The (10-10) surface plane of hexagonal Zn3S2Te (P63mc, #186) (10.3 Å slab) was studied in optPBE-vdW, where its E_vac − E_CBM equals 4.36 eV.

Within r²SCAN, the (001) surface plane of cubic PtGeTe (P213, #198) (15.6 Å slab) is found to have an E_vac − E_CBM of 4.82 eV.

Within LDA, a slab model of the (010) surface of Cs2Se (cesium selenide) (thickness ~10 Å, K replacing the outermost Cs atoms) is found to have an E_vac − E_CBM of 1.83 eV.

Pt_Hf^{0} (site 1 of 2) in a sheet of Hf3PtS8 (calculated in a cell of 36 atoms) was studied in HSE06, where its E_vac − E_CBM equals 4.74 eV.

Within LDA, the (110) surface plane of orthorhombic ZrSnS4 (Imma, #74) (7.7 Å slab) is found to have an E_vac − E_CBM of 5.59 eV.

The (010) surface of Hg2Zn2S3Se (Cm) (4.0 Å film) was studied in r²SCAN, where its E_vac − E_CBM equals 3.78 eV.

The (11-20) surface of NaNiO6I (P312) (7.4 Å film) was studied in HISS, where its E_vac − E_CBM equals 6.04 eV.

Within HISS, the (100) surface plane of monoclinic Pb4CdTe5 (C2/m, #12) (15.4 Å slab) is found to have an E_vac − E_CBM of 3.88 eV.

Within HSE12s, the (100) surface of SrCaSb (I4/mmm) (9.7 Å film) is found to have an E_vac − E_CBM of 2.38 eV.

Within HSE06, a nanosheet of trigonal CrSCl (chromium sulfide chloride) (P3m1, #156) (2-layer stack) (remark: doubtful) is found to have an E_vac − E_CBM of 5.44 eV.

Within HSE12, the (001) surface plane of orthorhombic Sc2InN3 (Pmmn, #59) (9.6 Å slab) is found to have an E_vac − E_CBM of 4.09 eV.

Within LDA, a nanosheet of trigonal PtSSe (P-3m1, #164) (2-layer stack) is found to have an E_vac − E_CBM of 5.30 eV.

Within HSE12s, the (100) surface plane of tetragonal CsSrCl3 (cesium strontium chloride) (P4/mbm, #127) (3.9 Å slab) is found to have an E_vac − E_CBM of 1.92 eV.

The (100) surface plane of orthorhombic CsBi2F7 (Cmmm, #65) (10.9 Å slab) was studied in r²SCAN, where its E_vac − E_CBM equals 2.73 eV.

The (100) surface plane of tetragonal PuOCl (plutonium oxychloride) (P4/nmm, #129) (5.9 Å slab) was studied in r²SCAN, where its E_vac − E_CBM equals 2.73 eV.

Within LDA, the (11-20) surface plane of rhombohedral Mg2Cd3SSe4 (R3m, #160) (6.3 Å slab) is found to have an E_vac − E_CBM of 3.85 eV.

The (010) surface plane of monoclinic Ga3P2As (Cc, #9) (11.7 Å slab) was studied in LDA, where its E_vac − E_CBM equals 4.36 eV.

Within r²SCAN, the (001) surface plane of tetragonal Rb2CdF4 (I4/mmm, #139) (13.8 Å slab) is found to have an E_vac − E_CBM of 1.34 eV.

Within HSE06, the (11-20) surface plane of rhombohedral RbCaCl3 (rubidium calcium chloride) (R3c, #161) (15.1 Å slab) is found to have an E_vac − E_CBM of 1.88 eV.

The (11-20) surface plane of rhombohedral CsLaTe2 (R-3m, #166) (14.1 Å slab) was studied in r2SCAN+D3(BJ)-ATM, where its E_vac − E_CBM equals 2.49 eV.

A neutral Zn-on-Cd antisite in a sheet of CdZn2Se3 (36-atom cell) was studied in EV93, where its E_vac − E_CBM equals 3.31 eV.

Within HSE06, the (100) surface plane of orthorhombic CdZn4SeTe4 (Imm2, #44) (6.4 Å slab) is found to have an E_vac − E_CBM of 3.30 eV.

Within r²SCAN, the (100) surface of Cd2SnSiP4 (I-4) (8.6 Å film) is found to have an E_vac − E_CBM of 4.10 eV.

Within HSE06, the (100) surface plane of orthorhombic SrO2 (strontium peroxide) (Cmcm, #63) (12.9 Å slab) is found to have an E_vac − E_CBM of 1.11 eV.

The (100) surface plane of tetragonal MgTl2SiTe4 (I-42m, #121) (8.3 Å slab) was studied in r2SCAN+SOC, where its E_vac − E_CBM equals 4.68 eV.

The (110) surface plane of orthorhombic K3NbSe2Te2 (Fmm2, #42) (12.1 Å slab) was studied in HSE06, where its E_vac − E_CBM equals 3.46 eV.

Within HSE06, the (100) surface of BaYNO (Pca21) (10.7 Å film) is found to have an E_vac − E_CBM of 1.21 eV.

The (010) surface plane of monoclinic Rb2ZnAsH (P21/m, #11) (8.4 Å slab) was studied in PBEsol, where its E_vac − E_CBM equals 1.38 eV.

The (010) surface plane of orthorhombic InGaAs2 (Pmc21, #26) (7.2 Å slab) was studied in HSE06, where its E_vac − E_CBM equals 3.63 eV.

The (010) surface of Ag2HgGeSSe3 (Cm) (4.1 Å film) was studied in PBEsol, where its E_vac − E_CBM equals 4.03 eV.

The (010) surface plane of orthorhombic Sc2InAl2N5 (Imm2, #44) (4.4 Å slab) was studied in r²SCAN, where its E_vac − E_CBM equals 2.21 eV.

The (010) surface plane of monoclinic SnBiSe3 (P21/m, #11) (8.1 Å slab) was studied in HSE06, where its E_vac − E_CBM equals 3.88 eV.